Within ωB97M-V//ωB97X-D3(BJ), the process e⁻ + Ru(NH3) → Ru⁻ + NH3 (DEA, gas phase) (remark: not checked against measurements; a ground state's spin is unsure; an atom's spin-orbit lowering may be too small) is found to have a thermochemical threshold at 0 K of -0.54 eV.

the gas-phase dissociative ionization e⁻ + CoMe(CO)3 → Co(CO)3 + CH3⁺ + 2 e⁻ was studied in PBE0-D3(BJ)//ωB97X-D3(BJ) (remark: not checked against measurements; the double hybrid and the other functionals disagree; a ground state's spin is unsure), where its thermochemical threshold at 0 K equals 11.55 eV.

Within ωB97M-V//ωB97X-D3(BJ), the gas-phase dissociative electron attachment e⁻ + Sn(OMe) → Sn + OCH3⁻ (remark: not checked against measurements; an atom's spin-orbit lowering may be too small) is found to have a thermochemical threshold at 0 K of 1.62 eV.

Within B2GP-PLYP-D3(BJ)//ωB97X-D3(BJ), the gas-phase dissociative electron attachment e⁻ + AlH2(OEt) → AlH(OEt) + H⁻ (remark: not checked against measurements) is found to have a thermochemical threshold at 0 K of 3.00 eV.

the electron-induced heterolytic cleavage RuH2(CO)3 → RuH(CO)3⁺ + H⁻ in the gas phase was studied in CCSD(T)//ωB97X-D3(BJ) (remark: not checked against measurements), where its thermochemical threshold at 0 K equals 9.46 eV.

Within PBE0-D3(BJ)//ωB97X-D3(BJ), the gas-phase dissociative ionization e⁻ + TiCl4(NCMe) → TiCl3(NCMe)⁺ + Cl + 2 e⁻ (NCMe: acetonitrile) (remark: not checked against measurements) is found to have a thermochemical threshold at 0 K of 10.15 eV.

Within B2GP-PLYP-D3(BJ)//ωB97X-D3(BJ), the gas-phase dissociative electron attachment e⁻ + GaMe(nBu) → Ga(nBu) + CH3⁻ (remark: not checked against measurements) is found to have a thermochemical threshold at 0 K of 1.48 eV.

the dissociation of an isolated MoO2Cl(NH2) molecule into MoOCl(NH2) and O⁻ upon capture of a free electron was studied in r²SCAN-D4//ωB97X-D3(BJ) (remark: not checked against measurements; a ground state's spin is unsure), where its thermochemical threshold at 0 K equals 5.28 eV.

Within ωB97M-V//ωB97X-D3(BJ), the gas-phase dissociative ionization e⁻ + BMeCl2 → BCl2 + CH3⁺ + 2 e⁻ (remark: not checked against measurements) is found to have a thermochemical threshold at 0 K of 14.35 eV.

the gas-phase dissociative electron attachment e⁻ + GaEt2Cl → GaEt2⁻ + Cl was studied in ωB97M-V//ωB97X-D3(BJ) (remark: not checked against measurements), where its thermochemical threshold at 0 K equals 3.68 eV.

Within PBE0-D3(BJ)//ωB97X-D3(BJ), the polar dissociation of an isolated WCl5(SH) molecule to WCl5⁺ and SH⁻ by electron impact (remark: not checked against measurements) is found to have a thermochemical threshold at 0 K of 7.80 eV.

the process RuOI2(g) + e⁻ → RuOI(g) + I⁺(g) + 2e⁻ was studied in CCSD(T)//ωB97X-D3(BJ) (remark: not checked against measurements; some of this molecule's thresholds have a large triples correction; includes a large, rough spin-orbit shift; a ground state's spin is unsure), where its thermochemical threshold at 0 K equals 12.86 eV.